compound  system  method  remark  result
Mo(CO)6 adsorbed on bare Ti(0001)  coverage 0.84 per nm², intact  r2SCAN+rVV10  may include a change of the slab's magnetic state; the slab's magnetism is unchecked; the slab's magnetism is probably much exaggerated; at best metastable, as a reacted form is lower in r2SCAN+rVV10; some Bader basins are ill defined  net Bader charge on the adsorbate -6.86 e
HCOOH adsorbed on Mo(110) precovered with 2.3 (EtCp) per nm²  1.75 nm² cell  rev-vdW-DF2  -  net Bader charge on the adsorbate -1.06 e; work function change on adsorption 0.11 eV; highest harmonic wavenumber of the adsorbate 3452 cm-1
ClF3 on pristine hexagonal wurtzite ZnO(10-10)  intact molecule, surface coverage 0.75 nm^-2  r2SCAN+rVV10  at best metastable, as a reacted form is lower in r2SCAN+rVV10  net Bader charge on the adsorbate -0.43 e; vacuum level shift on adsorption 0.65 eV
MoCl5 adsorbed at 6.5 CH3 nm⁻² precoverage on the Si-terminated tetragonal MoSi2(112) surface  surface cell area 1.24 nm²  rev-vdW-DF2  the surface itself rearranges; includes a transfer of charge that depends on the cell, and is probably overstated; it may split as it lands; the layer has a lower arrangement that the search missed; may include a further rebuilding of the surface  net Bader charge on the adsorbate -0.66 e; work function change on adsorption 1.61 eV; highest harmonic wavenumber of the adsorbate 403 cm-1